DFT results

MoReS4 (P-6m2)
functional: DFT-LDA
DOS within ~0.2 eV of EF: 0.551 states/eV per atom

GaAlNP (R3m), P = 10 GPa
functional: r²SCAN
volume: 14.4 Å³/atom

ScAlN2 (Cm), under biaxial strain of -1% in the (010) plane
functional: GGA-PBE
electron effective mass m*: 0.82 m0

TaMoSe4 (P-6m2)
functional: DFT-LDA
remark: doubtful: it includes the strain energy of another functional's geometry
formation energy: -0.73 eV/atom

W3Mo (P2/m), +0.75% axial strain in the [100] direction
functional: SevenNet-l3i5 (machine-learned potential)
E_strain: 0.624 meV/atom
uniaxial stress (tension positive): 1.640 GPa

In3AsSb2 (Imm2), -0.75% uniaxial strain along [100]
functional: GGA-PBE
E_strain: 0.343 meV/atom
uniaxial stress (tension positive): -0.431 GPa

B2NSb (Cmm2)
functional: PBE+D3
remark: doubtful: it includes the strain energy of another functional's geometry
formation energy: 0.61 eV/atom

Ni3Al4 (C2/m), +2% axial strain in the [010] direction
functional: GGA-PBEsol
DOS within ~0.2 eV of EF: 0.500 states/eV per atom
E_strain: 1.618 meV/atom
uniaxial stress (tension positive): 2.002 GPa

HfPtS2Te2, sheet
functional: GGA-PBE
lattice parameter along the a axis: 3.724 Å
lattice parameter b: 6.270 Å
mean nearest-neighbour distance: 2.569 Å
thickness t measured between outermost atomic centres: 3.783 Å
smallest first-neighbour distance of hafnium: 2.544 Å
distance from Hf to its farthest first-shell neighbor: 2.544 Å

WVSe2Te2 (P3m1)
functional: rev-vdW-DF2
magnetization M: 0.14 μB/atom

Rb4PBr (P-6m2)
functional: PBE+D3(BJ)
remark: without LO-TO splitting
highest Γ-point phonon frequency: 151 cm^-1

SiO2 (P6222), +1% uniaxial strain along [0001]
functional: GGA-PBE
electron effective mass m*: 0.52 m0
measured: SiO2 (amorphous): electron mass = 0.5 m_e (film, tunnelling effective mass, thermally grown thin oxide, Fowler-Nordheim tunnelling)

PbZrO3 (P4mm), under biaxial strain of -0.75% in the (001) plane
functional: GGA-PBEsol
E_strain: 1.132 meV/atom
direction-averaged in-plane stress σip (positive for tension): -1.568 GPa

geikielite (MgTiO3) (R-3), -3% uniaxial strain along [11-20]
functional: PET-OMat-S (machine-learned potential)
E_strain: 6.996 meV/atom
uniaxial stress (tension positive): -6.870 GPa

RhPtAl2 (P4/mmm)
functional: LDA (VWN)
DOS within ~0.2 eV of EF: 0.390 states/eV per atom
mean Fermi speed: 5.938 10⁵ m/s

NbW3Se8 (Imm2), P = 2 GPa
functional: PBE+D3(BJ)
distance from Se to its farthest first-shell neighbor: 2.571 Å
dilatation ΔV/V: -3.390 %

HfVSn2S8 (C2/m), at the lattice parameters of TiVSn2S8
functional: GGA-PBEsol
mean nearest-neighbour distance: 2.442 Å
⟨d⟩ from the Hf site to its 6 NNs: 2.510 Å

CsCl-type LiHg (Pm-3m), +1.5% uniaxial strain along [110], other dimensions held
functional: GGA-PBEsol
calculated energy band gap: 0.00 eV

Fe6PtNi (P4/mmm)
functional: EAM (force field)
remark: doubtful: it relaxed to a cell whose proportions differ from the given one's by over 8%
bulk elastic modulus: 193 GPa

CoPd2Ni (Cmmm)
functional: PET-OMat-S (machine-learned potential)
formation energy: 0.05 eV/atom

MnZnS2 (Cm)
functional: MACE-MPA-0 (machine-learned potential)
volume: 21.0 Å³/atom

Ag2La2Si3O10 (I4/mmm)
functional: GGA-PBEsol
hole effective mass mh* harmonically averaged over directions: 1.888 m0

SiGe (Pm)
functional: GFN1-xTB (tight binding)
volume: 23.1 Å³/atom

Mg2SnSiO6 (R3), on the lattice of Mg2GeSiO6
functional: GGA-PBEsol
mean nearest-neighbour distance: 1.843 Å
⟨d⟩ from the Sn site to its 6 NNs: 2.033 Å

SnGeSi2O8 (Pm), under biaxial strain of -1% in the (010) plane
functional: DFT-LDA
volume: 8.9 Å³/atom

BAs, isolated sheet
functional: GGA-PBE
ionization potential (IP): 4.90 eV

Fe9AuSn2 (Cmmm)
functional: GGA-PBEsol
volume: 13.0 Å³/atom

YGaN2 (R-3m)
functional: PET-MAD-S 1.6 (machine-learned potential)
polycrystalline shear modulus in the Voigt-Reuss-Hill approximation: 59.10 GPa
VRH Young's modulus: 160.2 GPa
elastic stiffness c11: 326.8 GPa
elastic stiffness c12: 139.0 GPa
elastic stiffness c13: 94.20 GPa
elastic stiffness c33: 351.1 GPa

BaSrHgAs2 (P3m1), +3% axial strain in the [1-100] direction
functional: GGA-PBEsol
remark: doubtful
DOS within ~0.2 eV of EF: 0.117 states/eV per atom

HfMoSeTe3 (P3m1)
functional: rSCAN
remark: doubtful: it includes the strain energy of another functional's geometry
formation energy: -0.67 eV/atom

ZrSi3Ge4 (Pmm2)
functional: PET-OMAD-S (machine-learned potential)
remark: without LO-TO splitting
highest Γ-point phonon frequency: 378 cm^-1

HfMo2N3 (P-3m1)
functional: SevenNet-l3i5 (machine-learned potential)
formation energy: -0.72 eV/atom